{"compound": "amorphous Ga₂O₃ (a-Ga₂O₃)", "system": "O atom (neighbours Ga at 1.91 Å (which has 5 O), Ga at 2.02 Å (6 O), Ga at 2.33 Å (5 O); H at 0.996 Å; 1.0 Å from the defect) at interstitial H (charge 0; as a hydroxyl; nearest metals Ga at 2.1 Å, Ga at 2.5 Å, Ga at 2.6 Å, Ga at 3.0 Å and Ga at 3.0 Å)", "method": "r²SCAN", "remark": "a learned potential made the glass; it may ionize in a larger cell; this form is never the stable one in HSE06", "s-projected atomic spin population (PAW sphere) [electrons]": 0.013, "l = 1 projected spin population in the atom's PAW augmentation sphere [electrons]": 0.054}
{"compound": "single Co atom on suspended single-layer GaS with one V_S in the top face", "method": "RPBE on r2SCAN+rVV10 geometries", "remark": "the same calculation in r2SCAN+rVV10 missed its lab check", "binding energy at the global-minimum site with respect to the free atom, positive if bound [eV]": 4.30, "penetration transition-state energy vs. free atom [eV]": -1.30, "energy of the lowest-energy site referenced to the adatom on the pristine sheet [eV]": -2.76, "energy difference between the penetration transition state and an adatom on the pristine sheet, positive if the transition state is higher [eV]": 0.24}
{"compound": "gas-phase dissociative ionization e⁻ + HfCp(NH2)2 → Hf(NH2)2 + Cp⁺ + 2 e⁻", "method": "r2SCAN-D4//ωB97X-D3(BJ)", "remark": "not checked against measurements; the spin-orbit correction may lower a closed shell slightly too much", "thermochemical threshold at 0 K [eV]": 12.79}
{"compound": "slab model of the orthorhombic Pca21 ZrO₂ (011) surface (free-standing, 8 cation layers)", "system": "polar axis c, with 1 NH3 taken up on each face per 38 Å² cell", "method": "r2SCAN+rVV10", "remark": "not checked against measurements; includes the effect of the field from its faces' net charge; it may have no barrier to the lower form; only metastable", "surface excess stress per side of the slab, parallel to the 5.27 Å cell axis (negative if compressive) [N/m]": -1.07, "surface excess stress per side of the slab, at right angles to the 5.27 Å cell axis (negative if compressive) [N/m]": 0.39, "abs. excess shear stress (per face, along the 5.27 Å cell axis) [N/m]": 0.10}
{"compound": "the reaction Ru(acac)3(g) + 3/2 Si2H6(g) → Ru(s) + 3 SiH3OC(CH3)(CHC(CH3)(O))(g)", "system": "acac: acetylacetonate", "method": "ωB97M-V with measured sublimation enthalpies", "remark": "this method missed its lab check", "enthalpy change of the reaction at 298 K [eV]": -2.43}
{"compound": "SiH₂Cl* on Si-terminated CoSi₂(111) precovered by CH₂CHCH₂* at 6.3 nm⁻²", "system": "1.12 nm² cell", "method": "optB88-vdW//rev-vdW-DF2", "remark": "the same calculation in rev-vdW-DF2 missed its lab check on clean surfaces; the surface itself rearranges; the layer rearranges into a higher form than its reference, and a lower one may exist; the search may have missed a lower arrangement of the layer", "formation energy relative to SiH₄(g), HCl(g) and H₂(g) [eV]": -0.51, "ΔΔE_ads vs. clean surface (positive = weaker binding) [eV]": 1.21}
{"compound": "LuPd₂Si₂", "space_group": "I4/mmm", "method": "RPBE + Boltzmann transport", "remark": "the same calculation in r2SCAN missed its lab check", "electron mean free path in the a direction at 295 K, as the ρλ product over the electron-phonon resistivity [nm]": 6.13, "λc at 295 K, electron mean free path from (ρλ)_c/ρph,c [nm]": 7.55, "current-weighted average electronic mean free path in the a direction at 295 K [nm]": 7.00, "current-weighted average electronic mean free path in the c direction at 295 K [nm]": 8.05}
{"compound": "the gas-phase dissociative ionization e⁻ + ZrCl3 → ZrCl2 + Cl⁺ + 2 e⁻", "method": "r2SCAN-D4//ωB97X-D3(BJ)", "remark": "not checked against measurements", "thermochemical threshold at 0 K [eV]": 18.32}
{"compound": "C₂H₅* + O* -> CH₃CH* + OH* on Ni (111)", "method": "harmonic transition-state theory on rev-vdW-DF2", "remark": "this method missed its lab check on barriers", "base-10 logarithm of the per-site forward rate constant in s⁻¹ at 200 °C and unit coverages": 1.8, "base-10 logarithm of the per-site forward rate constant in s⁻¹ at 300 °C and unit coverages": 3.8, "base-10 logarithm of the per-site forward rate constant in s⁻¹ at 400 °C and unit coverages": 5.2, "base-10 logarithm of the per-site reverse rate constant in s⁻¹ at 300 °C and unit coverages": 3.0}
{"compound": "reaction SiIN(CH3)2* → N(CH3)2* + SiI* on Si/Ti-terminated C54-TiSi2(131) (axes a < b < c)", "method": "harmonic transition-state theory on optB88-vdW//rev-vdW-DF2", "remark": "the same calculation in rev-vdW-DF2 missed its lab check on barriers; the surface itself rearranges; the barrier may be far too high, as the path may not begin at the reactant's lowest pose", "base-10 logarithm of the per-site reverse rate constant in s⁻¹ at 300 °C and unit coverages": 4.3}
{"compound": "a-InGaZnO (In:Ga:Zn = 2:1:2)", "system": "O atom (neighbours Zn at 1.92 Å (which has 5 O), In at 2.01 Å (4 O), In at 2.02 Å (5 O); 3.02 Å from the defect) at an O vacancy (charge +1; the missing O was bonded to 2 In and 1 Zn; nearest metals In at 2.0 Å, In at 2.1 Å, Zn at 2.3 Å, Zn at 2.9 Å and Ga at 3.6 Å)", "method": "LAK on r2SCAN geometries", "remark": "not checked against measurements; a learned potential made the glass; it may ionize in a larger cell; this form is never the stable one in HSE06", "oxygen-17 isotropic hyperfine coupling (HFC) [MHz]": -40.9, "¹⁷O hyperfine tensor eigenvalue closest to zero [MHz]": -33.5, "intermediate-magnitude ¹⁷O A-tensor principal component [MHz]": -34.0, "largest-magnitude principal value of the ¹⁷O hyperfine tensor [MHz]": -55.1}
{"compound": "β-Si3N4(0001) with 6.0 NH2 and 6.0 NH per nm²", "system": "reaction N-InMe2* + NH3 → N-InMe(NH2)* + CH4 (co-reactant's ligand exchange; following N-H* + InMe3 → N-InMe2* + CH4; the grafted In is bonded to one N and two NH2 of the surface), 1.50 nm² cell", "method": "HSE06-D3(BJ)//r2SCAN+rVV10", "remark": "r2SCAN+rVV10 missed its lab check on barriers", "activation energy from the adsorbed state [eV]": 1.39, "ΔETS with reactants at infinite separation as reference [eV]": 0.99, "reverse activation energy from the adsorbed products [eV]": 1.68}
{"compound": "a-InGaZnO (In:Ga:Zn = 1:1:2)", "system": "Zn atom (neighbours O at 1.94, 1.95 and 1.99 Å; nearest metal Zn at 2.85 Å; 1.87 Å from the defect) at an O vacancy (charge +1; the missing O was bonded to 1 In, 1 Ga and 2 Zn; nearest metals Zn at 1.9 Å, Zn at 1.9 Å, In at 2.2 Å, Ga at 2.9 Å and Ga at 3.6 Å)", "method": "HSE06 on r2SCAN geometries", "remark": "a learned potential made the glass; it may ionize in a larger cell; this form is never the stable one in HSE06", "s-projected atomic spin population (PAW sphere) [electrons]": 0.044, "l = 1 projected spin population in the atom's PAW augmentation sphere [electrons]": 0.042, "d-orbital spin population in the atom's PAW sphere [electrons]": 0.006}
{"compound": "SiO₂ glass with six Si atoms per OH group (represented by Si₃₆O₇₅H₆)", "system": "reaction Si-OH + NH3 → Si-NH2 + H2O of one molecule with one Si-OH bond, at one 1.61 Å bond picked for a low transition state, with the attacked Si bonded to 4 O, and the leaving O to 1 H and 1 Si at an angle of 131° to the bond, with the molecule beside it, before it reacts", "method": "r2SCAN+rVV10", "remark": "the glass is a bond-switching model", "d(Si–O) between the attacked and leaving atoms [Å]": 1.61, "Si(attacked)–N(molecule) distance [Å]": 3.96, "N(molecule)–H(transferred) distance [Å]": 1.02, "separation between the departing oxygen and the hydrogen being transferred [Å]": 3.87}
{"compound": "an O vacancy holding two H in amorphous InGaZnO4 (cooled at 270 K/ps)", "system": "mean over sites", "method": "r²SCAN", "remark": "a learned potential made the glass; not checked against measurements; the RPA puts such levels lower in energy", "(+2/0) level's depth below the conduction band minimum [eV]": -0.69, "(+2/0) charge transition level below the conduction band minimum, after any downhill hop in each charge state [eV]": -0.63}
{"compound": "wurtzite AlN", "system": "substitutional Be on the Al site, charge -1, no free-carrier scattering, 1e20 defects/cm³, averaged over directions", "method": "r2SCAN + T-matrix and Boltzmann transport", "remark": "this method missed its lab check on dopants that give free carriers", "κL (300 K, defect mass perturbation only) [W/(m K)]": 291}
{"compound": "monoclinic HfO2", "space_group": "P21/c", "system": "N on O's site next to Si on Hf's site, charge +2, spin 1/2, on the O site with 3 Hf at a mean 2.08 Å, about C1 symmetry, nucleus: N with 1 O at 1.36 Å, 1 Si at 1.82 Å and 1 Hf at 2.22 Å, part of the defect and with the most spin", "method": "HSE", "¹⁴N Fermi contact hyperfine constant [MHz]": 39.0, "nitrogen-14 anisotropic hyperfine parameter (A∥ − a)/2 [MHz]": 41.0, "Voronoi spin population of the atom [electrons]": 0.741, "s-projected spin magnetization within the atom's PAW sphere [electrons]": 0.023, "local p-channel spin population (PAW-sphere projection) [electrons]": 0.520}
{"compound": "In₃AlAs₄", "space_group": "P-43m", "system": "substitutional Cu on the In site, an ordered alloy, with the pure elements as reservoirs", "method": "r2SCAN+rVV10 with HSE06 band edges", "remark": "not checked against measurements", "defect formation energy E^f for a mid-gap Fermi level [eV]": 2.07, "most stable charge state with the Fermi level at midgap [e]": -1}
{"compound": "gaseous Al(OEt)2", "system": "name: diethoxoaluminium", "method": "binary-encounter-Bethe (BEB) theory on Hartree-Fock orbitals with an ωB97M-V threshold", "remark": "not checked against measurements", "total ionisation cross section σ_ion for 8 eV electrons [Å²]": 0.0298, "total ionisation cross section σ_ion for 10 eV electrons [Å²]": 0.376, "total ionisation cross section σ_ion for 12 eV electrons [Å²]": 0.712, "total ionisation cross section σ_ion for 15 eV electrons [Å²]": 2.03, "total ionisation cross section σ_ion for 20 eV electrons [Å²]": 5.34, "total ionisation cross section σ_ion for 30 eV electrons [Å²]": 10.6}
{"compound": "CHOH adsorbed on Mo(110) precovered with 8.9 Cl per nm²", "system": "1.12 nm² cell", "method": "r2SCAN+rVV10//rev-vdW-DF2", "remark": "the same calculation in rev-vdW-DF2 missed its lab check on clean surfaces; an adsorbed state may be short-lived", "ΔΔE_ads vs. clean surface (positive = weaker binding) [eV]": 1.19}
{"compound": "vacancy-compensated Y-doped Pca2₁ Hf₀.₅Zr₀.₅O₂, Y on 6.25% of cation sites and vacancies on 1.56% of O sites", "system": "(111) film at -3% biaxial strain, one quasi-random Hf15Zr15Y2O63 cell, single domain, axis 1 the long one and 3 along the polarization as counted from fluorite", "method": "r2SCAN+rVV10", "remark": "not checked against measurements", "elastic stiffness constant C11 [GPa]": 424, "elastic stiffness constant C22 [GPa]": 407, "elastic stiffness constant C33 [GPa]": 391, "elastic stiffness constant C23 [GPa]": 140, "elastic stiffness constant C13 [GPa]": 156, "elastic stiffness constant C12 [GPa]": 192}
{"compound": "adsorbate-free Ir(111)", "system": "C atom (in C2H6Si; bonded to 3 H and Si; one of 2 alike) of the adsorbed product of the step SiMe3* → SiMe2* + Me* (earlier: SiMe3(NMe2) dissociates at its bond to NMe2), coverage 0.98 per nm²", "method": "r2SCAN+rVV10", "remark": "the product may have lower forms", "distance from C to its nearest bonded H neighbour [Å]": 1.09, "longest C-H bond distance [Å]": 1.10, "bond length d(C-Si) [Å]": 1.89, "height z (z = 0 at the top heavy atom of the adsorbate-free surface) [Å]": 3.1}
{"compound": "ZnO (wurtzite), Mg content 33.3% of cation sites", "system": "(0001) film at +2% biaxial strain, one quasi-random Zn32Mg16O48 cell, single domain", "method": "r2SCAN+rVV10", "remark": "this method missed its lab check", "clamped-film piezoelectric coefficient d33,f along the film normal [pm/V]": 12.85}
{"compound": "pristine Si(100) in the p(2×2) asymmetric-dimer structure", "system": "gain peak (mostly the antisymmetric C-H stretch of CH3 bonded to Si) in the infrared difference spectrum (after less before, reacting groups only, field normal to the surface, 20 cm-1 line width) of the step SiMe3Cl → SiMe3* + Cl*, 1.2 nm² cell", "method": "r2SCAN+rVV10", "remark": "not checked against measurements; this method's intensities are noisy on Si and Ge, and weak ones by twofold or more; the product may have lower forms", "height-matched single-line IR intensity gained per simulation cell [km/mol]": 14}
{"compound": "interstitial H in amorphous In-Ga-Zn oxide (In:Ga:Zn = 1:1:4)", "system": "156-atom sample no. 1", "method": "HSE06 (relaxed in HSE06)", "remark": "a learned potential made the glass; the activation energy is too high, to judge by measurements", "long-range Em from the lowest-energy site in the +1 charge state [eV]": 1.19}
{"compound": "dissociation of adsorbed CH₃CH(CH₃)CH₃ into CH₃CH(CH₂)CH₃* and H* on Al-terminated θ-CuAl₂(001)", "method": "RPBE//rev-vdW-DF2", "ETS − E(gas-phase reactant) [eV]": 1.78}
{"compound": "a shorted capacitor of tetragonal (P4mm) BaTiO3 (001) between RuO2-ended SrRuO3(001) electrodes", "system": "17 cation planes thick, ending in BaO, cubic perovskite SrRuO3 strained to fit the film, abrupt single-domain model, with Ca in place of all the outermost cations at its top interface, polarized away from the top interface", "method": "PBEsol on r2SCAN+rVV10 geometries", "remark": "not checked against measurements; sensitive to spin; a band edge is near the Fermi level in r2SCAN+rVV10, so carriers may spill into the film; sensitive to spin in the reference capacitor", "top-interface CBO shift from the stoichiometric-interface value [eV]": 0.01}
{"compound": "SiH3CH3 adsorbed on Si-terminated IrSi(011) (axes b < a < c)", "method": "rev-vdW-DF2", "remark": "this method missed its lab check", "ΔE_ads (negative for stable adsorption) [eV]": -0.39, "formation energy relative to CH₄(g), SiH₄(g) and H₂(g) [eV]": -0.14}
{"compound": "Li₂Ta₃N₅", "space_group": "C2/m", "system": "r2SCAN structure, axes b < c < a", "method": "HSE06 + Boltzmann transport with a constant relaxation time", "remark": "the same calculation in r2SCAN missed its lab check on Hall coefficients for a constant mean free path; so anisotropic that a polycrystal's value can lie far from the mean", "direction-averaged initial slope dρ_H/dB of the ordinary Hall resistivity at 295 K (negative if electron-like) [×10⁻¹⁰ m³/C]": -3.46}
{"compound": "3C-SiC", "space_group": "F-43m", "system": "vacancy of Si, 3C polytype, charge -1, spin 3/2, about Td symmetry, nucleus: C with 3 Si at 1.83 Å, with the most spin, mean of 4 alike", "method": "HSE", "¹³C hyperfine tensor eigenvalue with the smallest absolute value [MHz]": 29.1, "¹³C hyperfine principal value A2 (intermediate in magnitude) [MHz]": 29.1, "A(¹³C) principal value (largest in magnitude) [MHz]": 81.3, "core spin-polarisation contribution to the ¹³C Fermi contact term [MHz]": -20.0}
{"compound": "h-BN-like Al₀.₆₇Sc₀.₃₃N with 16.7% B substitution on the cation sublattice, layers constrained to be planar", "system": "clamped to the wurtzite phase's (0001) plane at 0% biaxial strain, one quasi-random Al24Sc16B8N48 cell", "method": "r²SCAN", "remark": "not checked against measurements", "energy referenced to the wurtzite film [meV per formula unit]": 208.5}
{"compound": "B penetration into Cu(111)", "system": "2.0 B atoms/nm², from its most stable site up to 2.15 Å deep to that 2.15 to 4.3 Å deep", "method": "r2SCAN+rVV10 + harmonic transition-state theory on rescaled rev-vdW-DF2 geometries and vibrations", "remark": "not checked against measurements", "log₁₀ rate constant (s⁻¹) at 200 °C": -1.9, "log₁₀ rate constant (s⁻¹) at 300 °C": 0.7, "log₁₀ rate constant (s⁻¹) at 400 °C": 2.6}